DFT results

## gas-phase reaction TeH(SH) → Te + H2S
ωB97M(2)//PBE0-D3(BJ) results
remark: not checked against measurements; spin-orbit coupling is treated only roughly
298 K reaction enthalpy: 108.3 kJ mol⁻¹

## cubic Ir (space group Fm$\bar{3}$m), Os replacing Ir at the peak of the γ-surface path for a 1/6[11$\bar{2}$] displacement on (111)
r2SCAN meta-GGA results
remark: not checked against measurements
segregation energy at the site closest to the fault plane (negative = bound): 0.091 eV
ΔE$_{seg}$ (most favorable site near the fault, negative = segregation favored): -0.065 eV
Δγ per 1% of sites (dilute random solution estimate): 1.2 mJ/m²

## a-SiCN:H (39 at.% H, Si$_{36}$N$_{22}$C$_{28}$H$_{54}$), reaction Si-CH3 + HCl → Si-Cl + CH4 of one molecule with one Si-CH3 bond, at one 1.87 Å bond picked as typical, with the attacked Si bonded to 4 C, and the leaving C to 3 H and 1 Si at angles of 111°, 111° and 112° to the bond, at the transition state
r2SCAN+rVV10 results
remark: the glass is a bond-switching model; a higher saddle may lie on the way
partial-Hessian imaginary frequency (remaining host atoms fixed): 383 cm-1
separation between the Si under attack and the departing C: 2.15 Å
internuclear distance r between the attacked silicon and the chlorine of the attacking molecule: 3.76 Å
distance between the Cl of the molecule and the transferred H: 1.86 Å
distance between the leaving C and the transferred H: 1.24 Å

## bixbyite In2O3 (space group Ia-3), Mo on In's site, C2-symmetric In site, charge +3, no free-carrier scattering, 1e20 defects/cm³
HSE06 (partly with r2SCAN force constants) + T-matrix and Boltzmann transport results
remark: the same calculation in r2SCAN missed its lab check on dopants that give free carriers; the defect's scattering is probably a little low
κ$_L$ reduction at room temperature: 20 %
additional thermal resistivity at room temperature: 19 m K/kW

## bromine–rubidium neutral-atom pair in isolation, lowest state found, E(AB) − E(A) − E(B)
scalar-relativistic LDA results
remark: not checked against measurements
interatomic potential energy U(r) at r = 1.3 Å: 54.72 eV
interatomic potential energy U(r) at r = 1.4 Å: 38.09 eV
interatomic potential energy U(r) at r = 1.5 Å: 26.83 eV
interatomic potential energy U(r) at r = 1.6 Å: 18.76 eV
interatomic potential energy U(r) at r = 1.8 Å: 7.633 eV
interatomic potential energy U(r) at r = 2 Å: 1.568 eV

## Cl atom transfer from adsorbed SiClF to the Si-terminated NiSi$_2$(111) surface, leaving SiF*
rev-vdW-DF2 results
remark: not checked against measurements
Δ$_r$E for separately adsorbed species: -0.10 eV

## ligand redistribution BBr$_3$(g) + Al(CH$_3$)$_3$(g) → BBr$_2$CH$_3$(g) + Al(CH$_3$)$_2$Br(g)
ωB97X-D3(BJ) results
B–Br bond distance (reacting bond, first reactant): 1.89 Å
BO_Mayer(B–Br) of the reacting bond in reactant 1: 1.38
B Hirshfeld charge (first reactant): 0.09 e
second reactant's reacting Al–C bond length: 1.96 Å
Mayer bond order of the reacting Al-C bond in the second reactant: 1.05
Hirshfeld charge on Al in the second reactant: 0.59 e

## a-InGaZnO (In:Ga:Zn = 1:1:4) with one O atom replaced by N, original O-site coordination: 1 Ga + 2 Zn at 1.82, 1.89 and 1.92 Å, respectively
r2SCAN meta-GGA results
remark: a learned potential made the glass; not checked against measurements, and a related check on crystals missed; the RPA puts such levels lower in energy; one site in one model; in a larger cell the conduction band may take its electrons
E$_c$ − ε(1−/1+): 0.59 eV

## zinc-blende InAs, silicon interstitial, defect charge +2, carrier-phonon scattering not included
r2SCAN + T-matrix and Boltzmann transport results
remark: this method missed its lab check on dopants that give free carriers; the defect's scattering is probably a little low; the host's gap nearly or wholly closes in this functional
defect density required to reduce the lattice thermal conductivity by 10% at room temperature: 1.3e+19 per cm³
defect density required to reduce the lattice thermal conductivity by 50% at room temperature: 2.6e+20 per cm³

## gas-phase reaction Ru(allyl)2(cod) + NH3 → Ru(allyl)(NH2)(cod) + propene, cod: 1,5-cyclooctadiene
ωB97M(2)//PBE0-D3(BJ) results
remark: not checked against measurements; the barrier from the reactants' complex may be much higher
enthalpy of activation at 298 K (one step, relative to separated reactants): 169.4 kJ mol⁻¹

## dangling bond on an O atom bonded to two Hf, near the interface between amorphous HfO$_2$ and 1L WSe$_2$, depth in a-HfO$_2$ = 1.6 Å, relative to interface 1
HSE06+D3(BJ) results
remark: one site in one model; shallow levels aren't counted
q (stable for all E$_F$ in the 1L-WSe$_2$ gap): -1 e

## a 2-atom Ru cluster on bare α-MoO3(010), lowest flat-lying form
r2SCAN+rVV10 results
shortest Ru-Ru bond length in the cluster: 2.25 Å
d$_{min}$ to surface O: 1.95 Å
sum of the Bader charges of the cluster atoms: 1.39 e
Hirshfeld-partitioned net spin moment on the supported cluster: 0.0 μB
metal–support adhesion energy of the whole cluster, with the free cluster held in its adsorbed shape (positive if bound): 5.88 eV

## gaseous SeF5⁻, singlet, anion of: selenium pentafluoride
ωB97X-D3(BJ) results
charge on the Se atom from Hirshfeld population analysis (HPA): 0.48 e
minimum Hirshfeld atomic charge q(F): -0.32 e
max. Hirshfeld charge on one F atom: -0.20 e

## C substituting for one Si atom at a depth of 0.5 Å in Si/Ti-terminated C54-TiSi$_2$(131), shortest axis a, longest axis c
RPBE on rescaled rev-vdW-DF2 geometries results
remark: the same calculation in rev-vdW-DF2 missed its lab check on pure metals; a host atom moved far off its site
formation energy of substitutional C at the Si site with respect to CH$_4$(g) − 2 H$_2$(g) and Si(s): 3.10 eV
E$_{seg}$ (vs. equivalent site 4.6 Å deep, negative when this site is preferred): -1.31 eV

## the gas-phase reaction Zr(NMe2)3(O2CH) → ZrH(NMe2)3 + CO2
ωB97M(2)//PBE0-D3(BJ) results
remark: not checked against measurements
298 K reaction enthalpy: 182.1 kJ mol⁻¹

## Si-rich a-SiN:H with 13 at.% H (Si$_{52}$N$_{56}$H$_{16}$ model), reaction Si-Si + HF → Si-F + H-Si of one molecule with one Si-Si bond, averaged over 3 representative bonds
PBE0-D3(BJ) on r2SCAN+rVV10 geometries results
remark: the same calculation in r2SCAN+rVV10 missed its lab check on reaction energies; the glass is a bond-switching model; many such bonds gave no path
overall reaction energy from the free gas molecule and guest-free glass to the product (negative if downhill): -0.79 eV

## the reaction MoO2(NH2)Br2* → MoO2(HBr)(NH)Br* on Mo/N-terminated β-Mo2N(001)
harmonic transition-state theory on r2SCAN+rVV10//rev-vdW-DF2 results
remark: the same calculation in rev-vdW-DF2 missed its lab check on barriers
base-10 logarithm of the forward reaction rate constant in s⁻¹ at 200 °C: -2.7
base-10 logarithm of the forward reaction rate constant in s⁻¹ at 300 °C: 0.1
base-10 logarithm of the forward reaction rate constant in s⁻¹ at 400 °C: 2.1
log10 of the reverse rate constant in s⁻¹ at 300 °C: 12.8

## H-terminated Si(100)-(2×1), one H per dimer atom, etch step (*Si)2(*SiH)SiH + H2O(g) → (*Si)(*SiH)SiH(OH) + *SiH (H2O breaking the Si-Si back bond), 1.18 nm² supercell
r2SCAN+rVV10 results
remark: this method missed its lab check on barriers
activation barrier relative to the adsorbed state: 1.57 eV
TS energy relative to separated reactants: 1.32 eV
transition-state energy relative to the final state, E$_{TS}$ − E$_{FS}$: 1.38 eV
overall barrier height, max(E$_j$ − E$_i$) for state j after state i: 1.57 eV

## amorphous Ga2O3, O atom (bonded to 3 Ga; 2.99 Å from the defect) at an O vacancy holding one H (charge +1; as H on metal; the missing O was bonded to 4 Ga; nearest metals Ga at 1.8 Å, Ga at 2.1 Å, Ga at 2.2 Å, Ga at 2.3 Å and Ga at 3.4 Å)
r2SCAN meta-GGA results
remark: not checked against measurements; a learned potential made the glass; without the cell's charged background, about 0.2 eV higher per unit of positive charge; with the core hole its sign may differ
O 1s XPS binding energy shift (initial-state approximation) referenced to the mean of all O sites in the defect-free film: 0.41 eV
initial-state O 1s core-level binding energy shift relative to the same atom in the defect-free structure: 0.00 eV

## additional aluminum atom in the amorphous Nb$_2$O$_5$ matrix, in charge state +3, E$_F$ = (E$_{VBM}$ + E$_{CBM}$)/2, averaged over the most favourable site per cell
DD-PBE0 on r2SCAN geometries results
remark: not checked against measurements; a learned potential made the glass
solution energy relative to a free aluminum atom: -10.48 eV

## Si-N bond breaking by H2O (aqueous, Si3N4 cluster model Si(NH2)3-NHSi(OH)3), neat H₂O, associative path, 3 added explicit H₂O
ωB97M-V/C-PCM//B3LYP-D4 results
remark: this method missed its lab check
free energy of the pre-reaction complex with respect to the isolated reactants at 25 °C: 4.8 kJ mol⁻¹
activation free energy ΔG‡ from the isolated reactants to TS1 at 25 °C (H transfer with formation of the Si-O bond): 51.3 kJ mol⁻¹
Gibbs energy change from the separated reactants to the first intermediate (adduct) at 25 °C: -2.8 kJ mol⁻¹
ΔG‡(TS2, H transfer) measured from the separated reactants at 25 °C: 45.2 kJ mol⁻¹
G(INT2, adduct) − G(separated reactants) at 25 °C: 3.1 kJ mol⁻¹
Gibbs free energy of the third intermediate (adduct) relative to the separated reactants at 25 °C: 33.3 kJ mol⁻¹

## m-HfO$_2$(001) on a-SiO$_2$, O atom (bonded to 2 Hf at 1.91 to 1.99 Å with an angle of 158°; 2.6 Å from the defect's centre; 0.6 Å into the monoclinic HfO2 from the interface) at an O vacancy with added 2 H (charge -2; 1.2 Å into the monoclinic HfO2 from the interface) in a stack
r2SCAN ΔSCF on HSE06 geometries results
remark: atoms' shifts narrowly missed their lab check; one small model of the interface
O 1s binding energy shift with respect to the average peak position within the monoclinic HfO$_2$ without the defect: -1.59 eV

## non-crystalline InGaZnO$_4$, O atom (bonded to 1 In and 3 Zn; 3.06 Å from the defect) at an O vacancy (charge 0; the missing O was bonded to 3 In; nearest metals In at 1.7 Å, In at 1.8 Å, In at 2.1 Å, Zn at 3.1 Å and In at 3.2 Å)
LAK on r2SCAN geometries results
remark: such values missed their lab check; a learned potential made the glass
nuclear quadrupole coupling constant C_Q of ¹⁷O: -1.32 MHz

## scission of surface-bound Ti(NH3)I3 into surface-bound TiI3 and NH3 on the N/Ti termination of TiN(100)
harmonic transition-state theory on rev-vdW-DF2 results
remark: this method missed its lab check on barriers; the saddle has no imaginary mode on a rigid slab
base-10 logarithm of the forward reaction rate constant in s⁻¹ at 200 °C: 7.6
base-10 logarithm of the forward reaction rate constant in s⁻¹ at 300 °C: 8.5
base-10 logarithm of the forward reaction rate constant in s⁻¹ at 400 °C: 9.1